AlN, cobalt replacing aluminum, charge +1, spin 5/2, about C3v symmetry, nucleus: Al with 4 N at 1.88 to 1.92 Å, 3.13 Å from the atom with the most spin, mean of 6 alike / PBEsol on HSE06 geometries (remark: the isotropic part lacks core polarization) / isotropic hyperfine parameter a for ²⁷Al 2.24 MHz / axial part b of the aluminum-27 hyperfine interaction (A∥ = A_iso + 2b) 0.91 MHz
corundum (Al2O3), osmium replacing aluminum, charge 0, spin 1/2, about C3 symmetry, nucleus: Al with 6 O at 1.85 to 1.99 Å, 3.55 Å from the atom with the most spin, mean of 3 alike / PBEsol on HSE06 geometries (remark: the isotropic part lacks core polarization) / isotropic hyperfine parameter a for ²⁷Al 4.16 MHz / axial part b of the aluminum-27 hyperfine interaction (A∥ = A_iso + 2b) 0.75 MHz